Simulation summary

crystal; space group; system; method; remark; result
reaction Pt(acac)2(g) + 3 SiH2Cl2(g) → PtSi(s) + 2 CH3C(O)CHCCH2(g) + 2 SiCl2(g) + H2(g) + 2 HCl(g) + 2 H2O(g); -; acac: acetylacetonate; ωB97M-V with measured sublimation enthalpies and rev-vdW-DF2's formation energy of the solid; this method missed its lab check; ΔH_rxn(298 K) 4.55 eV
TiN; Fm-3m; Ru on N's site; DFT-r2SCAN; not checked against measurements; heat of solution of ruthenium (references: bulk Ru, N₂) 8.33 eV
silicon oxycarbide (amorphous, 9 at% C, 0 at% H, model formula Si₄₂C₁₀O₆₄); -; reaction Si-O + HF → Si-F + H-O of one molecule with one Si-O bond, at one 1.68 Å bond selected for a low product energy, attacked Si coordinated by 3 O and 1 C, leaving O by 2 Si, Si–O–Si angle 125°; r²SCAN on r²SCAN+rVV10 geometries; "the same calculation in r2SCAN+rVV10 missed its lab check on reaction energies; the glass is a bond-switching model"; energy of reaction from the separated gas molecule and glass, negative when energetically favored -1.79 eV
reaction of [Ru(H₂O)₆]²⁺ with C₃H₃N₂⁻ in water to give [Ru(C₃H₄N₂)(OH)(H₂O)₄]⁺ and H₂O; -; ligand, in any protonation state: pyrazole; ωB97M-V/SMD//B3LYP-D4 with no outer waters; "this method missed its lab check; the method's mean absolute error on like measurements is 8.1 log units"; "log K for binding at 25 °C 17.9; ΔrG° at 25 °C -102.4 kJ mol⁻¹"
gas-phase reaction e + SiF₃(NH₂) → SiF₂(NH₂) + F⁺ + 2e; -; -; CCSD(T)//ωB97X-D3(BJ); not checked against measurements; Eth (thermochemical, 0 K) 24.42 eV
gas-phase ion-pair formation e⁻ + SiMe4 → SiMe3⁺ + CH3⁻ + e⁻; -; -; B2GP-PLYP-D3(BJ)//ωB97X-D3(BJ); not checked against measurements; Eth (thermochemical, 0 K) 10.06 eV
monoclinic HfO2; P21/c; Tc on Hf's site, net spin 2 μB at charge +1 and 3 μB at charge 0; DFT-r2SCAN; "from an extrapolated curve; such barriers missed their lab check, and real ones can be far lower"; ΔEb for electron capture, q = +1 (classical, from potential energy curves along the configuration coordinate) 0.76 eV
a-In–Ga–Zn–O with cation ratio In:Ga:Zn = 3:1:1; -; O atom (bonded to 2 In and 1 Ga at 1.83 to 2.15 Å), defect-free, melt-quenched sample 4; LAK on r²SCAN geometries; "such values missed their lab check; a learned potential made the glass"; C_Q (e²qQ/h) of ¹⁷O 4.47 MHz
a-InGaZnO₄ obtained at a quenching rate of 3 K ps⁻¹; -; "O atom (bonded to 1 In and 2 Zn; 3.18 Å from the defect) at interstitial H (charge -1; as H on metal; nearest metals Zn at 1.7 Å, Ga at 1.8 Å, Ga at 3.0 Å, Zn at 3.3 Å and Ga at 3.3 Å)"; HSE06 on r²SCAN geometries; "such values missed their lab check; a learned potential made the glass; usually not the lowest form at this charge; includes a lasting rearrangement of the glass"; C_Q (e²qQ/h) of ¹⁷O 4.09 MHz
β-Si3N4(0001) with 6.0 NH2 and 6.0 NH per nm²; -; "reaction Hf-N-H* + Ti(NMe2)4 → Hf-N-Ti(NMe2)3* + HNMe2 (next cycle's ligand exchange; following N-H* + HfCl4 → N-HfCl3* + HCl and then N-HfCl3* + NH3 → N-HfCl2(NH2)* + HCl and then N-HfCl2(NH2)* + NH3 → N-HfCl(NH2)2* + HCl and then N-HfCl(NH2)2* + NH3 → N-Hf(NH2)3* + HCl; the grafted Hf is bonded to one N and two NH2 of the surface), 1.50 nm² cell"; HSE06-D3(BJ)//r²SCAN+rVV10; r2SCAN+rVV10 missed its lab check on barriers; "activation barrier relative to the adsorbed state 0.71 eV; energy of the transition state above the separated reactants -0.11 eV; Ea,rev (from adsorbed products) 0.83 eV; overall energy barrier including desorption (largest rise from any state to a later one) 0.71 eV"
a-In–Ga–Zn–O with cation ratio In:Ga:Zn = 4:2:3; -; "O atom (bonded to 3 In and 1 Zn; 3.40 Å from the defect) at an O vacancy (charge +2; the missing O was bonded to 1 In, 1 Ga and 2 Zn; nearest metals Zn at 2.3 Å, Zn at 2.3 Å, Ga at 2.9 Å, Ga at 3.2 Å and In at 3.7 Å)"; DFT-r2SCAN; "not checked against measurements; a learned potential made the glass; includes a lasting rearrangement of the glass; without the cell's charged background, about 0.2 eV higher per unit of positive charge; with the core hole its sign may differ"; "initial-state chemical shift of the O 1s binding energy from its mean in the defect-free film 0.34 eV; O 1s binding energy shift in the initial-state approximation, relative to the same atom without the defect 0.19 eV"
indium(III) arsenide; -; point defect Cl_As, charge state +2, free-carrier scattering neglected, defect concentration 1 × 10²⁰ cm⁻³; HSE06 (partly with r²SCAN force constants) + T-matrix and Boltzmann transport; "the same calculation in r2SCAN missed its lab check on dopants that give free carriers; the defect's scattering is probably a little low"; "kL (T = 300 K, boundary scattering length 20 nm) 2.52 W m⁻¹ K⁻¹; kL (T = 300 K, boundary scattering length 100 nm) 4.27 W m⁻¹ K⁻¹; kL (T = 300 K, boundary scattering length 1000 nm) 6.65 W m⁻¹ K⁻¹"
H–O bond cleavage (OH* → H* + O*) on Si-terminated C49-TiSi₂(021) in the a < c < b axis setting; -; -; RPBE//rev-vdW-DF2; -; transition-state energy relative to the adsorbed reactant 0.98 eV
aqueous cleavage of the Si-P bond of SiH2(OH)-PH2 (a cluster model of phosphorus-doped silicon) by F⁻; -; associative pathway, 3 additional explicit waters, etchant concentration 1 mol/L; ωB97M-V/SMD//B3LYP-D4; "this method missed its lab check; the change with temperature is unreliable"; "overall free-energy barrier ΔG‡ (80 °C, largest climb from the reactants or any earlier minimum) 51.1 kJ mol⁻¹; log10 of the pseudo-first-order Eyring rate constant per bond in s⁻¹ at 80 °C and 1 mol/L etchant 5.3"
gaseous ZnHI; -; name: hydridoiodozinc; r²SCAN-D4//ωB97X-D3(BJ); not checked against measurements; "ionization energy without geometry relaxation 9.75 eV; adiabatic IE 9.62 eV; EA_adiab 0.61 eV"
theta-aluminium oxide; C2/m; V_O–N_O, lowest-energy configuration for each charge state; DFT-HSE06; not checked against measurements; "lowest principal value of the defect elastic dipole, q = +1, Fermi energy at the valence-band maximum (expansion positive) 0.9 eV; intermediate principal value of the elastic dipole tensor (positive = expansive) for charge state +1, Fermi level at the VBM 3.6 eV; largest eigenvalue of the defect force-dipole tensor at charge +1, with the Fermi level at the valence band edge (positive when the defect expands the lattice) 9.2 eV"
surface step TaBr₅* + AlI₃* → AlBrI₃* + TaBr₄* on the aluminum-terminated (110) face of Al₃Ta; -; -; r²SCAN+rVV10//rev-vdW-DF2; "this method puts whole depositions too far uphill; a bond is so stretched that an adsorbate may be little more than its pieces"; energy change of the surface reaction, each species adsorbed on its own -0.30 eV
molybdenum mononitride; Pnma; vacancy-mediated migration of Si, replacing molybdenum, paired with a molybdenum vacancy, with b < c < a; DFT-r2SCAN; a structure wasn't relaxed in its final electronic state; "Bader charge of Si in the lowest-energy configuration 3.04 e; magnetic moment of Si in the lowest-energy state 0.0 μ_B; ΔV_rel (ground state) -3.3 Å^3; nearest silicon-nitrogen separation in the lowest-energy state 1.67 angstrom"
gas-phase dissociative electron attachment e⁻ + Ti(NH2)(NMe2) → Ti(NH2)⁻ + NMe2; -; -; B2GP-PLYP-D3(BJ)//ωB97X-D3(BJ); "not checked against measurements; a structure keeps a stray imaginary mode"; Eth (thermochemical, 0 K) 2.94 eV
zinc orthostannate; P4₁22; point defect Naᵢ; r²SCAN with HSE06 band edges; a lower state may be missing; "maximum stable charge state 1 e; lowest thermodynamically stable charge state 0.00 e"
gaseous In(allyl)⁺; -; doublet, cation of: (allyl)indium; ωB97X-D3(BJ); -; "minimum center–ligand bond length r(In–C) 2.884 angstrom; maximum In–C distance (central atom to ligand) 2.952 angstrom"
initially bare NiO(100) after substitution of 2.9 O per nm², each by 2 Cl; -; lateral cell area of 1.38 nm²; r²SCAN+rVV10; "a rebuilt layer, which a real surface needn't reach; from a provisional projection"; "mean Cl-Ni ICOHP for added chlorine bonded to 2 Ni -1.99 eV; mean Cl-Ni bond order (ICOBI) for added Cl bonded to 2 Ni 0.35"
gaseous InFBr2; -; -; rev-vdW-DF2//r²SCAN+rVV10; only r2SCAN+rVV10 has a lab check's verdict; dimerisation energy per dimer formed, with bound dimers negative -1.74 eV
aqueous cleavage of the Si-O bond of Si(OH)3-OH by two HF; -; 3 additional explicit water molecules, 1 M preassociated etchant, associative pathway; LC-ωPBE-D3(BJ)/SMD//B3LYP-D4; this method missed its lab check; "free energy of the pre-reaction complex with respect to the isolated reactants at 25 °C 27.2 kJ mol⁻¹; free energy of TS1 (Si–F formation with H transfer) relative to the isolated reactants at 25 °C 60.2 kJ mol⁻¹; relative Gibbs energy of intermediate 1 (adduct, 25 °C, separated reactants = 0) 34.8 kJ mol⁻¹; ΔG‡ of TS2 (3 H transfers) measured from the separated reactants at 25 °C 38.0 kJ mol⁻¹; second-intermediate free energy referenced to the free reactants (adduct, 25 °C) 25.7 kJ mol⁻¹; free energy of the third transition state (Si-O bond breaking) with respect to the isolated reactants at 25 °C 35.1 kJ mol⁻¹"
wurtzite GaN with Hf on 12.5% of the cation sites and compensating vacancies on 4.17% of the cation sites; -; stress-free, one quasi-random Ga40Hf6N48 cell; DFT-HSE06; not checked against measurements; longitudinal bulk acoustic wave velocity along the c axis, open circuit 6.77 km/s
SiO₂ on 4H-SiC(0001) and (000-1); -; "Si atom (bonded to 1 O at 1.61 Å and 3 C at 1.84 to 1.98 Å; 2.2 Å from the defect's centre; 0.2 Å into the 4H-SiC from the interface at the C face (000-1) of 4H-SiC) at interstitial C (charge +2; 2.3 Å into the 4H-SiC from the interface at the C face (000-1) of 4H-SiC) in a stack"; HSE06 ΔSCF; "atoms' shifts narrowly missed their lab check; one small model of the interface; the frozen core made Si's shifts 12% too large in test molecules"; ΔBE(Si 2p) vs. the interior average of defect-free 4H-SiC 2.13 eV
glassy In₂O₃; -; "In atom (bonded to 6 O; 3.94 Å from the defect) at an O vacancy (charge 0; the missing O was bonded to 4 In; nearest metals In at 1.8 Å, In at 2.0 Å, In at 2.6 Å, In at 3.0 Å and In at 3.7 Å)"; HSE06 on r²SCAN geometries; "such values missed their lab check, which had only other elements; a learned potential made the glass; it may ionize in a larger cell"; quadrupole coupling constant C_Q of ¹¹⁵In -187 MHz
electron-attachment-induced cleavage of vapor-phase HNiPr₂ into neutral NiPr₂ and the atomic hydrogen anion; -; parent molecule: diisopropylamine; B2GP-PLYP-D3(BJ)//ωB97X-D3(BJ); not checked against measurements; Eth (thermochemical, 0 K) 3.39 eV
free pair of neutral vanadium and niobium atoms; -; collision: head-on, energy: CM frame, electronic state: lowest found; scalar-relativistic LDA; not checked against measurements; "r_min at 1000 eV 0.579 angstrom; r_min at 3000 eV 0.3998 angstrom"
As substituting for Si at the (112)[1-10] Σ3 symmetric tilt grain boundary in fluorite-type CoSi₂; -; 1 solute atom per 1.04 nm²; DFT-r2SCAN; "not checked against measurements; the fracture surfaces are metastable"; "Δ(2γ_int) per solute atom in the Rice-Wang model, solute at its most stable site on either fracture surface (negative = embrittling) -1.26 eV; change in work of separation per area, solute in the most favourable surface site on either side of the fracture -0.19 J/m2; surface segregation energy from a substitutional site in bulk CoSi₂, solute at its most stable site on either fracture surface (negative if bound) -1.43 eV"
Si–N bond cleavage in Si(NH₂)(OH)₂-NH₂ (silicon nitride cluster model) via acid hydrolysis with aqueous H₃O⁺; -; associative pathway, 3 additional explicit waters, etchant concentration 1 mol/L; ωB97M-V/SMD//B3LYP-D4; "this method missed its lab check; ωB97M-V's Si-N barriers are far below those from measured etch rates"; "overall free-energy barrier ΔG‡ (25 °C, largest climb from the reactants or any earlier minimum) 29.2 kJ mol⁻¹; log10 of the pseudo-first-order Eyring rate constant per bond in s⁻¹ at 25 °C and 1 mol/L etchant 7.7"
free pair of neutral chlorine and gallium atoms; -; pair energy minus the sum of the isolated-atom energies, lowest state found; scalar-relativistic PBE0; not checked against measurements; "interaction energy at a separation of 1.1 Å 50.43 eV; interaction energy at a separation of 1.2 Å 31.81 eV; interaction energy at a separation of 1.3 Å 19.09 eV; interaction energy at a separation of 1.4 Å 10.49 eV; interaction energy at a separation of 1.5 Å 4.751 eV; interaction energy at a separation of 1.6 Å 0.981 eV"